Computed values

* 4H-ZnS, relaxed from P63mc: DFT (PBEsol) arithmetic mean of the Voigt and Reuss shear moduli 34.40 GPa, Young's modulus (Voigt–Reuss–Hill average) 90.10 GPa, total energy per atom referenced to the zinc-blende (B3) structure 1.57 meV/atom, Poisson's ratio (Voigt–Reuss–Hill average) 0.309, polycrystalline longitudinal elastic wave velocity vl 5.446 km s⁻¹ [experimental value: ZnS (cubic, F-43m): shear modulus = 33 GPa (293 K, polycrystal average from single-crystal data); ZnS (phase not stated): Poisson's ratio = 0.3; ZnS (sphalerite, F-43m): longitudinal speed of sound = 5.38 km/s (isotropic polycrystalline average); ZnS (zinc blende, F-43m): Young's modulus = 74.5 GPa]